Computed values

| formula | symmetry | method | result |
|---|---|---|---|
| ordered Ba0.5Sr0.5SeO3 | R-3 | r2SCAN+D4 | lowest optical phonon at the zone centre (negative if imaginary) 70.98 cm⁻¹; mean electronic relative permittivity 3.042; long-wavelength refractive index (mean over directions) 1.744; birefringence (extraordinary less ordinary index) -0.136 |
| Ca2CdSnN | P4/mmm | MACE-MPA-0 (machine-learned potential) | lowest optical phonon at the zone centre (negative if imaginary) 19.07 cm⁻¹ |
| Ti2Co | I4/mcm | DFT-HSE06 | lowest optical phonon at the zone centre (negative if imaginary) 146.4 cm⁻¹ |
| HgZn5Te6 | P3m1 | PET-MAD-S 1.6+D3(BJ) (machine-learned potential) | lowest optical phonon at the zone centre (negative if imaginary) 20.01 cm⁻¹; mean lattice thermal conductivity at 300 K 3.342 W/(m K); lattice thermal conductivity across the c axis at 300 K 4.111 W/(m K); lattice thermal conductivity along the c axis at 300 K 1.804 W/(m K); mean lattice thermal conductivity at 300 K with a single isotope of each element 3.442 W/(m K) |